Calculated properties

Task: estimate the RPBE//rev-vdW-DF2 result for the AlH3F adsorbate on Ru(0001) (remark: the same calculation in rev-vdW-DF2 missed its lab check).
Answer: formation energy w.r.t. Al(s) + HF(g) + H2(g) -3.84 eV